Relaxed structures from a DFT study of a Ge vacancy near the interface of HfO2 on Ge(001)

They can include metastable forms and reference structures, such as a clean host or a free molecule. Learned potentials proposed many of the starting structures, and made any amorphous part.

A periodic cell (Ge87H4Hf37O86, charge -3, net moment 1 μB), relaxed in r2SCAN:
214
Lattice="11.3521 0 0 0 11.3521 0 -0.0988 -0.4446 27.7928" pbc="T T T"
Ge 0.339 2.419 0.491
Ge 8.15 5.486 0.532
Ge 5.859 7.911 0.489
Ge 11.103 8.722 0.49
Ge 2.648 0.019 0.609
Ge 5.094 3.202 0.649
Ge 3.276 4.969 0.64
Ge 8.788 11.254 0.705
Ge 9.808 6.985 1.7
Ge 7.067 9.752 1.719
Ge 4.189 1.344 1.939
Ge 4.187 6.862 1.931
Ge 1.444 4.061 1.954
Ge 6.917 4.059 2.039
Ge 1.306 9.867 1.991
Ge 10.081 1.37 2.089
Ge 11.273 5.573 3.18
Ge 5.649 11.191 3.211
Ge 2.768 8.374 3.284
Ge 8.466 8.383 3.261
Ge 8.474 2.713 3.372
Ge 2.761 2.642 3.459
Ge 5.616 5.567 3.461
Ge -0.001 11.228 3.53
Ge 7.051 1.226 4.715
Ge 9.889 4.199 4.729
Ge 1.334 6.946 4.687
Ge 4.216 9.813 4.699
Ge 4.183 4.11 4.812
Ge 7.057 7.023 4.779
Ge 9.846 9.774 4.779
Ge 1.395 1.288 4.928
Ge 5.644 2.678 6.154
Ge 11.281 2.766 6.211
Ge 2.743 5.548 6.16
Ge 8.479 5.604 6.181
Ge 5.622 8.428 6.18
Ge 11.298 8.361 6.154
Ge 2.837 11.194 6.237
Ge 8.434 11.204 6.185
Ge 4.255 1.296 7.628
Ge 9.844 1.309 7.586
Ge 7.045 4.143 7.562
Ge 1.363 4.166 7.638
Ge 4.157 6.993 7.559
Ge 9.889 6.995 7.633
Ge 1.357 9.773 7.599
Ge 7.035 9.825 7.642
Ge 11.272 -0.125 8.983
Ge 2.8 2.713 9.022
Ge 8.455 2.755 9.014
Ge 5.587 5.566 8.959
Ge 11.315 5.599 9.049
Ge 2.758 8.364 9.036
Ge 5.63 -0.122 9.071
Ge 8.494 8.447 9.061
Ge 1.41 1.218 10.388
Ge 9.906 4.156 10.435
Ge 7.004 6.995 10.37
Ge 4.115 9.861 10.436
Ge 7.057 1.341 10.45
Ge 4.198 4.181 10.451
Ge 1.266 7.064 10.524
Ge 9.964 9.805 10.54
Ge 0.013 2.66 11.773
Ge 2.714 5.597 11.848
Ge 8.451 5.626 11.792
Ge 5.549 8.401 11.778
Ge 8.567 0.005 11.874
Ge 5.597 2.719 11.873
Ge 2.46 10.938 11.95
Ge 0.221 8.696 12.139
Ge 3.955 1.261 13.02
Ge 6.988 9.95 13.092
Ge 7.184 4.074 13.211
Ge 9.909 7.07 13.209
Ge 1.295 4.141 13.255
Ge 3.997 7.125 13.271
Ge 10.144 1.252 13.393
Ge 5.748 5.738 14.275
Ge 5.421 -0.063 14.394
Ge 10.776 5.142 14.439
Ge 8.177 8.373 14.506
Ge 2.657 2.599 14.631
Ge 9.182 3.241 14.555
Ge 2.828 9.181 14.607
O 6.741 7.245 14.718
Ge 0.542 0.037 15.155
O 4.348 10.133 15.298
H 6.204 0.699 15.484
O 1.596 1.535 15.73
O 3.81 3.234 15.752
H 11.219 5.399 15.869
O 5.724 5.335 16.019
O 8.935 2.96 16.343
O 2.919 5.785 16.278
O 2.637 8.549 16.259
O 8.03 8.796 16.267
O 10.796 -0.023 16.62
O 8.438 5.922 16.658
Hf 6.596 7.131 16.853
O -0.029 8.107 17.052
O 7.999 0.453 17.255
Hf 4.027 4.538 17.307
O 4.987 8.087 17.299
O 4.3 0.662 17.409
O 5.875 3.084 17.421
Hf 7.611 4.181 17.441
Hf 1.805 7.029 17.412
Hf 4.033 9.84 17.485
O 2.049 10.678 17.515
Hf 6.226 1.187 17.946
Hf 2.401 1.302 17.901
O 2.279 3.351 17.939
O 0.247 5.744 17.878
Hf 9.812 1.564 18.002
Hf 9.831 6.915 18.125
Hf 0.201 9.919 18.141
Hf 8.114 9.922 18.122
O 6.069 10.324 18.213
O 5.951 5.614 18.369
O 7.702 7.689 18.527
O 0.497 1.18 18.723
O 8.101 2.549 18.832
O 10.521 3.416 18.826
O 2.857 5.711 18.797
O 9.814 8.881 18.829
O 1.781 8.399 18.945
O 9.674 -0.176 18.968
O 8.455 5.138 18.982
Hf 0.952 4.294 19.131
O 3.907 9.894 19.533
O 5.762 1.005 19.865
O 2.855 1.123 19.892
O 4.264 3.737 19.906
Hf 6.891 6.413 19.93
O 10.258 6.59 20.017
O 7.696 10.178 20.144
O 0.457 10.294 20.136
Hf 9.116 3.763 20.416
O 6.015 8.155 20.511
Hf 5.69 10.252 20.51
O 1.274 2.982 20.739
Hf 0.874 0.97 20.85
Hf 3.417 5.435 20.761
Hf 2.396 9.1 20.752
O 10.163 1.713 20.869
Hf 4.43 2.084 20.929
O 1.293 5.499 20.866
Hf 9.558 10.283 20.929
O 7.91 5.297 21.277
O 3.371 7.37 21.276
O 5.399 5.767 21.428
O 10.494 4.448 21.728
Hf 10.892 6.689 21.854
O 9.461 8.517 21.903
O 4.188 9.566 22.003
O 1.967 10.84 22.032
O 8.086 2.957 22.078
O 0.872 8.28 22.067
O 5.417 0.324 22.247
O 10.826 -0.25 22.38
O 8.344 0.062 22.416
Hf 5.169 7.746 22.355
O 3.188 1.752 22.497
Hf 0.976 3.992 22.512
O 3.017 4.437 22.511
O 5.321 3.135 22.596
Hf 6.79 4.481 22.725
Hf 9.534 1.672 22.794
O 6.733 9.176 22.823
O 0.342 2.032 23.135
Hf 3.621 -0.131 23.295
O 6.752 6.671 23.332
O 9.509 6.413 23.384
Hf 0.621 9.774 23.415
O 0.72 5.808 23.477
Hf 8.369 8.169 23.68
Hf 6.755 -0.27 23.773
Hf 3.737 3.24 23.975
O 2.494 9.717 24.206
O 4.592 7.484 24.298
O 9.586 3.379 24.425
O 10.371 8.942 24.445
O 1.714 3.672 24.591
O 7.327 4.601 24.671
O 4.976 10.486 24.671
O 9.716 0.924 24.752
O 7.12 1.506 24.768
O 2.919 1.384 24.894
O 4.757 4.714 24.889
O 8.06 9.904 24.911
O 0.448 -0.313 25.139
Hf 0.93 1.681 25.078
Hf 9.289 5.362 25.06
Hf 6.032 6.268 25.256
Hf 1.396 5.699 25.407
O 8.079 7.012 25.481
Hf 3.645 8.813 25.573
Hf 9.843 10.479 25.639
Hf 8.589 2.277 25.794
O 2.186 7.468 25.761
O 10.95 5.701 26.122
O 11.021 2.337 26.648
O 5.225 7.783 26.643
O 8.611 4.082 26.947
O 2.484 4.818 26.885
O 8.61 0.467 27.03
H 5.474 2.363 27.033
H 0.336 7.922 26.974
O 3.318 9.936 27.213
O 1.477 0.819 27.625
O 6.673 6.005 27.6
O 9.901 9.656 27.63

A periodic cell (Ge87H4Hf37O86, charge -2), relaxed in r2SCAN:
214
Lattice="11.3521 0 0 0 11.3521 0 -0.0988 -0.4446 27.7928" pbc="T T T"
Ge 11.092 8.786 0.449
Ge 0.355 2.461 0.472
Ge 8.16 5.519 0.522
Ge 5.867 7.952 0.497
Ge 2.664 0.068 0.602
Ge 5.113 3.243 0.646
Ge 3.293 5.008 0.651
Ge 8.785 11.303 0.676
Ge 9.824 7.03 1.676
Ge 7.082 9.794 1.711
Ge 4.209 1.387 1.937
Ge 4.204 6.898 1.939
Ge 1.462 4.093 1.95
Ge 6.933 4.099 2.038
Ge 1.298 9.919 1.969
Ge 10.094 1.404 2.062
Ge 11.293 5.614 3.162
Ge 8.483 8.421 3.248
Ge 5.671 11.232 3.202
Ge 2.773 8.423 3.255
Ge 8.499 2.75 3.353
Ge 2.782 2.682 3.456
Ge 5.638 5.603 3.465
Ge 0.004 11.274 3.524
Ge 7.083 1.264 4.703
Ge 9.916 4.231 4.71
Ge 1.358 6.988 4.667
Ge 4.232 9.845 4.672
Ge 4.208 4.145 4.816
Ge 7.084 7.059 4.776
Ge 9.857 9.811 4.774
Ge 1.415 1.329 4.918
Ge 5.681 2.71 6.145
Ge 2.776 5.607 6.147
Ge 11.315 8.39 6.136
Ge 11.314 2.814 6.205
Ge 8.512 5.629 6.165
Ge 5.63 8.461 6.16
Ge 2.87 11.23 6.209
Ge 8.452 11.24 6.189
Ge 4.292 1.314 7.608
Ge 9.887 1.341 7.575
Ge 1.396 4.235 7.625
Ge 7.079 4.179 7.55
Ge 4.195 7.03 7.572
Ge 9.921 7.016 7.619
Ge 1.396 9.8 7.56
Ge 7.03 9.851 7.628
Ge -0.021 -0.111 8.953
Ge 2.879 2.797 8.957
Ge 8.499 2.791 8.987
Ge 5.639 5.604 8.966
Ge 2.774 8.414 9.035
Ge 8.469 8.425 9.014
Ge 5.637 -0.106 9.089
Ge 0.002 5.657 9.072
Ge 1.441 1.342 10.279
Ge 7.103 1.365 10.404
Ge 4.233 4.235 10.443
Ge 9.937 4.198 10.42
Ge 7.001 7.047 10.424
Ge 9.914 9.835 10.426
Ge 4.184 9.792 10.487
Ge 1.403 7.055 10.571
Ge 0.059 2.713 11.724
Ge 2.756 -0.036 11.816
Ge 8.579 -0.003 11.81
Ge 5.692 2.776 11.8
Ge 8.49 5.645 11.787
Ge 5.506 8.32 11.946
Ge 2.872 5.653 11.956
Ge -0.031 8.539 12.025
Ge 7.037 9.952 13.063
Ge 10.302 1.106 13.226
Ge 4.192 1.4 13.15
Ge 7.285 4.034 13.197
Ge 1.409 4.111 13.216
Ge 0.887 10.556 13.291
Ge 9.889 6.984 13.362
Ge 3.909 7.182 13.636
Ge 5.781 5.642 14.292
Ge 10.896 5.035 14.447
Ge 5.618 -0.018 14.474
Ge 8.176 8.38 14.525
Ge 9.275 3.119 14.554
Ge 2.789 2.664 14.681
O 6.78 7.207 14.692
O 4.607 10.235 15.374
H 6.479 0.835 15.46
O 4.026 3.445 15.61
O 1.899 1.571 15.744
Ge 1.321 9.981 15.662
H -0.056 5.288 15.889
O 2.048 8.397 15.907
O 5.935 5.256 16.057
O 8.819 2.989 16.285
O 3.02 5.796 16.299
O 7.976 8.832 16.261
O 11.114 10.351 16.452
O 8.479 5.959 16.657
Hf 6.55 7.159 16.821
O 11.161 7.749 17.107
O 4.851 8.046 17.106
O 2.208 10.586 17.185
Hf 7.563 4.186 17.339
Hf 1.739 6.906 17.342
Hf 4.255 9.909 17.319
Hf 4.087 4.528 17.361
O 8.177 0.482 17.533
O 4.374 0.759 17.459
O 5.862 3.094 17.498
Hf 2.397 1.278 17.727
O 2.419 3.298 17.904
O 0.244 5.547 17.925
Hf 6.298 1.212 18.017
O 6.141 10.338 18.11
Hf 9.793 6.641 18.186
Hf 8.169 9.824 18.163
Hf 0.089 9.501 18.259
O 5.715 5.718 18.372
O 7.543 7.729 18.512
O 0.518 1.298 18.609
Hf 9.763 1.547 18.581
O 2.77 5.623 18.836
O 8.23 5.209 18.933
O 1.731 8.245 18.901
O 8.041 2.67 18.957
O 10.464 3.492 18.986
O 9.776 8.561 18.961
O 9.875 10.866 19.013
Hf 1.034 4.153 19.142
O 3.937 9.875 19.448
O 5.767 0.984 19.898
O 2.883 1.098 19.866
Hf 6.724 6.45 19.902
O 0.877 10.347 19.946
O 4.252 3.755 19.966
O 7.64 10.208 20.124
O 10.133 6.108 20.191
Hf 9.061 4.054 20.439
O 5.944 8.191 20.523
Hf 5.635 10.268 20.536
O 10.048 1.434 20.683
Hf 2.46 9.139 20.669
Hf 1.003 0.87 20.787
O 1.266 2.899 20.784
Hf 3.365 5.443 20.798
Hf 4.398 2.075 20.927
O 1.208 5.403 20.92
Hf 9.383 10.437 21.09
O 7.813 5.456 21.301
O 3.332 7.371 21.298
O 5.334 5.797 21.477
Hf 10.949 6.715 21.903
O 9.445 8.595 21.934
O 8.026 3.048 22.027
O 10.415 3.975 21.955
O 0.838 8.319 22.008
O 4.17 9.584 21.99
O 2.009 10.829 22.054
O 10.907 -0.24 22.311
O 5.384 0.343 22.269
O 8.309 0.212 22.422
Hf 5.132 7.768 22.384
O 3.15 1.775 22.508
O 5.31 3.143 22.608
Hf 1 3.916 22.56
O 3.023 4.459 22.554
Hf 6.745 4.522 22.727
Hf 9.613 1.917 22.756
O 6.725 9.226 22.786
Hf 3.609 -0.1 23.329
O 0.35 2.012 23.261
O 9.515 6.426 23.36
O 6.729 6.72 23.366
Hf 0.612 9.793 23.407
O 0.674 5.774 23.466
Hf 8.344 8.186 23.67
Hf 6.736 -0.222 23.791
Hf 3.789 3.258 23.996
O 4.562 7.495 24.317
O 2.456 9.777 24.259
O 9.502 3.392 24.426
O 10.352 8.997 24.442
O 9.475 0.957 24.638
O 1.757 3.682 24.631
O 7.306 4.617 24.676
O 4.969 10.452 24.667
O 6.87 1.553 24.846
O 3.025 1.397 24.932
O 4.761 4.746 24.918
O 8.01 9.906 24.9
O 0.364 -0.217 25.099
Hf 9.285 5.379 25.058
Hf 1.043 1.701 25.168
Hf 6.029 6.299 25.282
Hf 1.4 5.711 25.414
O 8.091 7.018 25.482
Hf 3.637 8.839 25.582
Hf 9.786 10.566 25.587
Hf 8.415 2.309 25.745
O 2.159 7.492 25.733
O 10.949 5.714 26.113
O 11.058 2.374 26.627
O 5.219 7.816 26.654
O 8.592 4.105 26.935
O 2.478 4.883 26.913
H 0.336 7.978 26.94
O 8.578 0.528 27.006
H 5.495 2.398 27.032
O 3.324 9.952 27.231
O 1.521 0.881 27.579
O 6.678 6.045 27.605
O 9.889 9.719 27.586

A periodic cell (Ge87H4Hf37O86, charge -2), relaxed in r2SCAN:
214
Lattice="11.3521 0 0 0 11.3521 0 -0.0988 -0.4446 27.7928" pbc="T T T"
Ge 11.054 8.838 0.409
Ge 0.399 2.484 0.479
Ge 8.173 5.533 0.519
Ge 5.87 7.965 0.49
Ge 8.731 0.031 0.648
Ge 2.695 0.061 0.594
Ge 5.127 3.249 0.664
Ge 3.322 5.026 0.675
Ge 9.826 7.053 1.659
Ge 7.078 9.816 1.708
Ge 4.216 1.388 1.945
Ge 1.3 9.917 1.936
Ge 10.095 1.427 2.04
Ge 1.481 4.108 1.966
Ge 6.948 4.115 2.043
Ge 4.219 6.914 1.956
Ge 11.289 5.627 3.158
Ge 8.483 8.431 3.239
Ge 5.663 11.228 3.216
Ge 2.763 8.425 3.262
Ge 8.504 2.759 3.359
Ge 2.788 2.681 3.465
Ge 5.645 5.609 3.473
Ge 0.003 11.271 3.488
Ge 7.081 1.262 4.704
Ge 9.912 4.241 4.717
Ge 1.351 6.984 4.677
Ge 4.218 9.849 4.691
Ge 4.213 4.144 4.816
Ge 7.086 7.066 4.775
Ge 9.871 9.809 4.758
Ge 1.404 1.315 4.907
Ge 11.309 8.388 6.146
Ge 5.67 2.702 6.151
Ge 11.299 2.794 6.196
Ge 2.762 5.577 6.152
Ge 8.497 5.632 6.176
Ge 5.63 8.456 6.167
Ge 2.842 11.224 6.231
Ge 8.461 11.231 6.171
Ge 4.272 1.322 7.621
Ge 9.872 1.328 7.578
Ge 1.382 4.186 7.627
Ge 7.069 4.16 7.562
Ge 4.177 7.014 7.555
Ge 9.904 7.012 7.63
Ge 1.372 9.79 7.595
Ge 7.057 9.845 7.619
Ge 5.658 -0.106 9.047
Ge 11.287 -0.117 8.988
Ge 2.813 2.733 9.023
Ge 8.483 2.764 9.012
Ge -0.024 5.605 9.043
Ge 5.602 5.576 8.959
Ge 2.771 8.374 9.035
Ge 8.496 8.455 9.053
Ge 1.436 1.219 10.391
Ge 7.083 1.346 10.439
Ge 9.931 4.154 10.442
Ge 7.022 6.986 10.375
Ge 4.147 9.878 10.405
Ge 4.215 4.194 10.459
Ge 1.272 7.065 10.52
Ge 9.975 9.795 10.534
Ge 0.045 2.651 11.797
Ge 8.479 5.626 11.805
Ge 5.554 8.41 11.767
Ge 8.558 -0.033 11.875
Ge 5.625 2.722 11.858
Ge 2.701 5.597 11.868
Ge 2.512 10.945 11.936
Ge 0.232 8.688 12.144
Ge 4.019 1.259 13.022
Ge 6.994 9.907 13.108
Ge 7.203 4.061 13.19
Ge 9.939 7.042 13.236
Ge 1.315 4.123 13.307
Ge 3.984 7.159 13.258
Ge 10.118 1.244 13.379
Ge 5.735 5.715 14.295
Ge 5.409 -0.131 14.41
Ge 10.792 5.118 14.49
Ge 8.189 8.329 14.513
Ge 2.656 2.508 14.645
Ge 9.17 3.234 14.645
Ge 2.73 9.177 14.636
O 6.738 7.208 14.708
Ge 0.542 -0.161 14.954
O 4.25 10.105 15.264
H 6.206 0.57 15.539
O 1.557 1.31 15.58
H 11.236 5.377 15.917
O 5.75 5.236 16.016
O 3.584 2.897 16.067
O 7.99 8.784 16.248
O 2.951 5.652 16.336
O 2.542 8.501 16.257
O 8.824 2.978 16.39
O 10.945 10.766 16.361
O 8.425 5.908 16.671
Hf 6.555 7.109 16.84
O -0.045 7.906 17.038
O 4.928 8.047 17.224
O 4.303 0.56 17.361
Hf 1.802 6.916 17.416
O 8.058 0.49 17.452
O 5.808 3.026 17.466
Hf 7.515 4.167 17.459
Hf 3.986 4.431 17.477
Hf 4.002 9.802 17.524
O 2.067 10.652 17.586
Hf 2.411 1.32 17.691
Hf 6.19 1.103 17.933
O 0.237 5.654 17.939
O 2.207 3.337 18.076
Hf 0.223 9.703 18.059
Hf 8.15 9.82 18.123
Hf 9.804 6.736 18.196
O 6.09 10.27 18.181
Hf 9.718 1.57 18.446
O 5.831 5.603 18.365
O 7.603 7.694 18.517
O 0.487 1.232 18.577
O 9.836 10.918 18.807
O 2.804 5.683 18.871
O 1.807 8.312 18.928
O 9.834 8.636 18.883
O 8.033 2.696 18.982
O 10.452 3.481 18.971
O 8.315 5.235 18.969
Hf 0.908 4.265 19.263
O 3.935 9.872 19.561
O 5.745 0.971 19.841
O 2.869 1.128 19.764
O 4.242 3.755 19.863
Hf 6.773 6.428 19.919
O 0.531 10.227 20.083
O 7.741 10.185 20.111
O 10.205 6.161 20.178
Hf 9.058 4.007 20.462
O 5.958 8.158 20.5
Hf 5.73 10.237 20.543
Hf 0.982 0.874 20.644
O 10.071 1.376 20.594
Hf 2.407 9.101 20.746
O 1.248 2.89 20.821
Hf 3.397 5.433 20.826
Hf 4.416 2.08 20.875
Hf 9.588 10.391 20.916
O 1.238 5.45 20.99
O 7.838 5.423 21.328
O 3.341 7.36 21.321
O 5.358 5.781 21.466
O 10.446 3.933 21.916
Hf 10.974 6.755 21.924
O 9.541 8.582 21.901
O 4.175 9.551 22.029
O 2.01 10.847 21.981
O 8.055 3.004 22.051
O 0.898 8.325 22.135
O 5.43 0.321 22.202
O 8.363 0.14 22.342
O 10.885 -0.132 22.366
Hf 5.163 7.762 22.388
O 3.216 1.754 22.475
O 5.337 3.145 22.494
O 3.039 4.404 22.527
Hf 1.01 3.902 22.614
Hf 9.669 1.824 22.72
O 6.752 9.214 22.718
Hf 6.769 4.492 22.758
Hf 3.65 -0.12 23.28
O 0.355 2.054 23.378
O 9.537 6.44 23.352
O 6.769 6.696 23.368
Hf 0.597 9.885 23.441
O 0.65 5.737 23.511
Hf 8.384 8.208 23.633
Hf 6.815 -0.183 23.708
Hf 3.854 3.21 23.964
O 4.601 7.496 24.317
O 2.435 9.879 24.295
O 9.554 3.409 24.421
O 10.333 9.059 24.436
O 9.288 0.978 24.603
O 5.003 10.432 24.608
O 6.72 1.625 24.725
O 1.865 3.699 24.657
O 7.379 4.54 24.72
O 4.875 4.733 24.785
O 3.107 1.405 24.915
O 7.974 9.89 24.879
O 0.291 -0.138 25.13
Hf 9.368 5.384 25.059
Hf 1.132 1.727 25.229
Hf 6.077 6.31 25.285
Hf 1.453 5.736 25.432
O 8.124 7.003 25.461
Hf 3.683 8.886 25.547
Hf 8.256 2.444 25.619
Hf 9.714 10.633 25.582
O 2.19 7.531 25.675
O 11.001 5.741 26.148
O 11.181 2.472 26.641
O 5.232 7.818 26.642
O 8.624 4.118 26.944
O 2.58 4.954 26.915
H 0.259 8.042 26.877
O 8.496 0.599 26.973
H 5.5 2.417 27.041
O 3.381 9.959 27.225
O 1.563 0.888 27.574
O 6.685 6.053 27.596
O 9.84 9.781 27.573

A periodic cell (Ge87H4Hf37O86), relaxed in r2SCAN:
214
Lattice="11.3521 0 0 0 11.3521 0 -0.0988 -0.4446 27.7928" pbc="T T T"
Ge 0.343 2.466 0.472
Ge 8.164 5.524 0.519
Ge 5.866 7.945 0.501
Ge 11.088 8.785 0.47
Ge 2.656 0.082 0.598
Ge 5.103 3.236 0.665
Ge 3.291 5.009 0.656
Ge 8.785 11.307 0.672
Ge 9.811 7.028 1.698
Ge 7.075 9.792 1.719
Ge 4.198 6.893 1.95
Ge 4.196 1.381 1.955
Ge 1.446 4.099 1.952
Ge 6.928 4.101 2.04
Ge 1.303 9.919 1.978
Ge 10.087 1.399 2.074
Ge 11.271 5.603 3.183
Ge 5.652 11.215 3.221
Ge 2.766 8.411 3.283
Ge 8.463 8.412 3.267
Ge 8.481 2.741 3.368
Ge 2.755 2.673 3.465
Ge 5.621 5.592 3.477
Ge -0.006 11.257 3.533
Ge 7.063 1.25 4.722
Ge 9.895 4.213 4.74
Ge 1.335 6.971 4.692
Ge 4.227 9.828 4.714
Ge 4.184 4.131 4.825
Ge 7.059 7.044 4.795
Ge 9.849 9.791 4.787
Ge 1.397 1.311 4.937
Ge 5.645 2.688 6.161
Ge 11.28 2.773 6.232
Ge 2.738 5.569 6.171
Ge 8.475 5.61 6.189
Ge 5.623 8.434 6.21
Ge 11.294 8.372 6.168
Ge 2.838 11.202 6.242
Ge 8.442 11.216 6.198
Ge 4.263 1.295 7.635
Ge 9.86 1.294 7.616
Ge 7.046 4.145 7.576
Ge 4.144 7.001 7.588
Ge 9.881 6.994 7.646
Ge 1.363 9.774 7.608
Ge 1.361 4.178 7.656
Ge 7.055 9.833 7.667
Ge -0.033 -0.129 9.021
Ge 2.793 2.7 9.019
Ge 8.456 2.737 9.017
Ge 5.575 5.562 8.967
Ge 5.629 -0.133 9.084
Ge 11.282 5.586 9.07
Ge 2.75 8.384 9.073
Ge 8.507 8.434 9.1
Ge 1.448 1.209 10.439
Ge 4.2 4.141 10.438
Ge 6.962 7.008 10.387
Ge 7.073 1.319 10.453
Ge 9.887 4.125 10.461
Ge 1.285 7.011 10.545
Ge 4.098 9.883 10.472
Ge 9.991 9.821 10.586
Ge 0.027 2.64 11.8
Ge 5.583 2.675 11.846
Ge 2.678 5.494 11.835
Ge 8.373 5.579 11.758
Ge 5.539 8.445 11.807
Ge 8.561 -0.044 11.891
Ge 2.513 10.974 12.027
Ge 0.018 8.408 12.199
Ge 4.064 1.223 13.113
Ge 6.978 9.954 13.129
Ge 7.105 4.058 13.173
Ge 3.961 7.058 13.178
Ge 1.285 4.111 13.318
Ge 9.735 6.908 13.316
Ge 10.085 1.248 13.379
O 2.872 8.077 14.139
Ge 5.664 5.648 14.36
Ge 1.39 9.043 14.414
Ge 5.531 -0.053 14.545
Ge 9.039 3.198 14.517
Ge 10.709 5.019 14.487
Ge 8.03 8.295 14.523
Ge 2.672 2.533 14.64
O 6.573 7.202 14.783
Ge 0.371 0.052 15.015
H 6.417 0.823 15.497
O 4.59 10.169 15.474
O 1.532 1.385 15.573
H 11.103 5.293 15.927
O 3.573 2.843 16.12
O 5.772 5.211 16.11
O 1.138 8.39 16.11
O 8.61 2.998 16.236
O 7.8 8.795 16.234
O 3.097 5.61 16.29
O 10.899 11.072 16.539
O 8.332 5.958 16.657
Hf 6.413 7.177 16.915
O 4.577 7.949 17.2
Hf 2.088 6.957 17.306
Hf 7.474 4.186 17.38
Hf 4.262 9.961 17.444
O 2.274 10.68 17.359
O 8.298 0.422 17.515
O 4.451 0.737 17.514
Hf 4.048 4.37 17.531
O 5.8 3.051 17.552
Hf 2.534 1.37 17.65
O 0.329 5.977 17.804
O 10.146 8.543 17.86
Hf 6.407 1.148 18.015
Hf 0.471 9.894 18.036
O 6.244 10.299 17.979
O 2.182 3.367 18.07
Hf 9.707 6.622 18.145
Hf 8.32 9.778 18.059
O 5.817 5.715 18.429
Hf 9.864 1.432 18.51
O 0.58 1.138 18.608
O 7.706 7.7 18.555
O 10.468 3.512 18.843
O 2.847 5.678 18.839
O 1.881 8.358 18.783
O 8.024 2.587 18.872
O 8.318 5.145 18.963
O 9.978 10.718 19.075
Hf 0.884 4.379 19.173
O 4.09 9.924 19.57
O 2.961 1.177 19.756
O 5.868 0.926 19.903
O 4.3 3.751 19.853
O 0.974 10.345 19.936
Hf 6.844 6.428 19.978
O 7.733 10.137 20.032
O 10.18 6.436 20.089
Hf 8.987 3.812 20.415
O 6.023 8.151 20.541
O 9.918 1.531 20.591
Hf 1.168 0.93 20.706
O 1.236 2.985 20.703
Hf 2.533 9.148 20.669
Hf 5.788 10.246 20.675
Hf 3.425 5.431 20.791
Hf 4.498 2.072 20.882
O 1.201 5.517 20.919
Hf 9.39 10.515 21.114
O 7.887 5.332 21.318
O 3.385 7.354 21.268
O 5.383 5.76 21.473
O 10.405 3.97 21.843
Hf 10.979 6.815 21.877
O 9.501 8.657 21.882
O 0.904 8.37 22.022
O 2.072 10.849 22.012
O 8.001 2.969 22.073
O 4.206 9.556 22.057
O 10.956 -0.107 22.248
O 5.423 0.364 22.288
O 8.307 0.235 22.427
O 3.166 1.772 22.392
Hf 5.153 7.755 22.392
O 5.321 3.137 22.532
Hf 0.977 3.959 22.539
O 3.01 4.439 22.484
O 6.757 9.296 22.712
Hf 9.658 1.91 22.774
Hf 6.758 4.503 22.77
Hf 3.642 -0.083 23.324
O 0.373 2.084 23.289
O 9.544 6.491 23.326
O 6.784 6.757 23.331
Hf 0.645 9.888 23.373
O 0.654 5.776 23.459
Hf 8.373 8.229 23.64
Hf 6.759 -0.17 23.855
Hf 3.803 3.266 23.935
O 4.615 7.521 24.32
O 2.468 9.826 24.259
O 9.54 3.416 24.399
O 10.377 9.064 24.38
O 9.474 0.962 24.624
O 1.81 3.717 24.606
O 7.367 4.657 24.692
O 4.853 4.767 24.737
O 5.003 10.482 24.676
O 3.067 1.428 24.861
O 6.892 1.611 24.869
O 8.026 9.918 24.896
Hf 9.336 5.419 25.025
O 0.379 -0.159 25.073
Hf 1.082 1.744 25.187
Hf 6.085 6.335 25.278
Hf 1.428 5.727 25.412
O 8.129 7.064 25.445
Hf 3.651 8.859 25.585
Hf 9.812 10.584 25.593
O 2.186 7.508 25.698
Hf 8.468 2.346 25.759
O 10.977 5.728 26.113
O 11.051 2.385 26.615
O 5.222 7.821 26.654
O 8.63 4.125 26.932
O 2.54 4.893 26.882
O 8.604 0.539 26.995
H 5.469 2.394 27.045
H 0.322 7.967 26.958
O 3.312 9.975 27.212
O 1.53 0.91 27.555
O 6.694 6.055 27.571
O 9.899 9.725 27.58
